Computed values

| formula | symmetry | system | theory | remark | formation energy per atom [eV/atom] |
|---|---|---|---|---|---|
| monoclinic NbSn2Se6 | C2/m | - | DFT (LDA) | doubtful: it includes the strain energy of another functional's geometry | -0.49 |
| A15 Nb3Au | - | - | PET-MAD-S 1.6 (machine-learned potential) | - | -0.12 |
| RbLiF2 | C2/c | - | DFT-PBE | doubtful: it includes the strain energy of another functional's geometry | -2.95 |
| rhombohedral In2TeSe | R3m | two-dimensional crystal, 1 ML | r2SCAN+D3(BJ) | doubtful: it includes the strain energy of another functional's geometry | -0.48 |